Calculated properties

We ran r2SCANh on Sr2MnGe3P6O24 (space group P-1, triclinic) and found that its computed energy band gap is 5.66 eV.
When Mg2BaNaCl7 (space group Imma, orthorhombic) is calculated with r2SCAN+rVV10, the crystal density is 2.76 g/cm^3, the energy above the convex hull of competing phases is 41 meV/atom and the energy of cohesion is 3.85 eV/atom.
When Zn2Pd4Rh4CsAs4 (space group P4/mmm, tetragonal) is calculated with optB86b-vdW, the volume is 18.1 Å³ per atom.
We ran r2SCAN+rVV10 on the (110) surface of LiAlC (space group F-43m) and found that its ionisation energy is 3.72 eV.
We ran r2SCAN+U on Y7TiGeW7O32 (space group P1, triclinic) and found that its crystal density is 7.08 g/cm^3 and its energy above the convex hull of competing phases is 100 meV/atom.
When MoV3CrO12 (space group C2, monoclinic) is calculated with r2SCAN+U, the E_f is -2.19 eV/atom.
When In2GaAlAs4 (space group R3m) is calculated with r2SCAN+rVV10, the energy above the convex hull of competing phases is 29 meV/atom.
We ran r2SCAN meta-GGA on AuHf8C4PBr7 (space group Cm) and found that its volume is 21.3 Å³ per atom.